DFT results

When CaZrO [#160] is calculated with r²SCAN (remark: the magnetic order is undecided), the net spin moment is 0.03 μ_B/atom.
We ran r²SCAN on ZrSnGe [#43] and found that its net spin moment is 0.00 μ_B/atom.
We ran r²SCAN on BaFeTe3 [#41] and found that its net spin moment is 0.00 μ_B/atom.
When ScMnInBi3 [#12] is calculated with r²SCAN+rVV10, the net spin moment is 0.00 μ_B/atom.
When Li2FeF4 [#63] is calculated with r²SCAN+U, the net spin moment is 0.00 μ_B/atom.
When TiGeRuO6 [P42nm] is calculated with r²SCAN, the net spin moment is 0.00 μ_B/atom.
When Ac2FeAlO6 [#148] is calculated with r²SCAN+U, the net spin moment is 0.00 μ_B/atom.
We ran r²SCAN+rVV10 on Bi2PdHfSe6 [P21/c] and found that its net spin moment is 0.00 μ_B/atom.
We ran r²SCAN on ThTi6N2 [#113] and found that its net spin moment is 0.00 μ_B/atom.
We ran r²SCAN on Y2Mo3N6 [Pbcn] and found that its net spin moment is 0.00 μ_B/atom.
When TaNb2Se5 [#11] is calculated with r²SCAN+rVV10 (remark: the magnetic order is undecided), the net spin moment is 0.10 μ_B/atom.
When La4O5 [#87] is calculated with r²SCAN, the net spin moment is 0.00 μ_B/atom.